DFT results

## clean Ru(0001) surface, surface Ru atom (bonded to 9 Ru, and to N of the adsorbate; 0.1 Å above the adsorbate-free surface's top heavy atom) beside intact adsorbed HNEt2, 0.99 nm⁻² coverage
RPBE ΔSCF on r2SCAN+rVV10 geometries results
remark: its lab check passed, but had no case like this
core-level Ru 3d5/2 binding energy (from the Fermi level, calibrated to one measured line): 279.82 eV
core-level Ru 3d5/2 binding-energy shift (relative to the substrate's own line): -0.18 eV

## clean RuAl(110), surface Ru atom (bonded to H, 6 Al and 4 Ru, and to C of the adsorbate; 0.1 Å above the adsorbate-free surface's top heavy atom) beside intact adsorbed CoCp2, 1.00 nm⁻² coverage
PBEsol ΔSCF on r2SCAN+rVV10 geometries results
remark: its lab check passed, but had no case like this; partly dissociated, with a bond stretched by over 18%; may be in another magnetic state; its calibration, in a metal, may not carry over; at best metastable, as a reacted form is lower
core-level Ru 3d5/2 binding energy (from the Fermi level, calibrated to one measured line): 278.88 eV